Calculated properties

Calculations on Sr2Zn2Ga (C2/m) with r2SCAN (remark: metallic, and in good metals electrons carry most of the heat) yield a B/G of 1.64, a longitudinal wave velocity of 3.57 km/s, a transverse acoustic velocity of 2.07 km/s, an average speed of sound of 2.30 km/s, a θD of 230 K and a minimum phonon thermal conductivity of 0.48 W m⁻¹ K⁻¹.